## Hf3ZrMo6Cr2 [R3m, rhombohedral]
r²SCAN results
volume: 17.2 Å³/atom